Calculated properties

Crystal, Space group, Functional, Result
Bi2La, Pnma, r2SCAN+rVV10, density ρ 9.57 g/cm³; ΔE vs. competing phases 31 meV/atom; cohesive energy (E_coh) 3.96 eV/atom; N(E_F) 0.66 per eV per atom
KAsO3, Pbcm, r2SCAN, density ρ 3.56 g/cm³; ΔE vs. competing phases 8 meV/atom; cohesive energy (E_coh) 4.11 eV/atom